Calculated properties

crystal  space group  case  measured  functional  remark  top optical phonon [cm⁻¹]
Pt$_8$CoFe$_2$  C2/m  -  -  SevenNet-l3i5 (machine-learned potential)  doubtful: it relaxed to a cell whose proportions differ from the given one's by over 8%; without LO-TO splitting  240
C10H14O4Pt  P-1  -  -  PET-OMat-S+D3(BJ) (machine-learned potential)  without LO-TO splitting  3109
Ga6IrTeSe  P-62c  -  -  PET-MAD-S 1.6 (machine-learned potential)  without LO-TO splitting  211
LuOH  R$\bar{3}$m  -  -  DFT-PBEsol  without LO-TO splitting  1184
Nb2As2P  Cm  -  -  PET-OMat-S (machine-learned potential)  without LO-TO splitting  398
SnAlZn$_2$Co$_2$  Amm2  -  -  MACE-MPA-0 (machine-learned potential)  without LO-TO splitting  318
Ga$_2$ZnLiSc$_4$  P4/mmm  -  -  SevenNet-0 (machine-learned potential)  without LO-TO splitting  260
CuRu$_4$Ta$_3$  Pmmm  -  -  MACE-MPA-0 (machine-learned potential)  without LO-TO splitting  226
Pb$_2$ZnRh$_4$Fe  P4/mmm  -  -  DFT-r2SCAN  without LO-TO splitting  199
Al$_2$Ga$_3$N$_2$P$_3$  Cm  -  -  SevenNet-0 (machine-learned potential)  without LO-TO splitting  514
C$_2$H$_5$Cl  P2$_1$/c  pressure: 3 GPa  -  r2SCAN+D3(BJ)  without LO-TO splitting  3203
AlGaHg$_2$Cl$_4$  Cm  -  -  DFT-r2SCAN  without LO-TO splitting  498
Pd3Co3Pt2Ni2  P4mm  -  -  EAM (force field)  without LO-TO splitting  255
Al$_2$NiPt  Fm$\bar{3}$m  -  -  DFT-PBEsol  without LO-TO splitting  321
GeSi5  P-3m1  -  -  DFT-r2SCAN  without LO-TO splitting  513
stannic oxide  P2$_1$/c  -  SnO2 (rutile, P42/mnm): highest zone-centre phonon = 776 cm⁻¹ (single crystal, B2g, Raman)  DFT-r2SCAN  without LO-TO splitting  830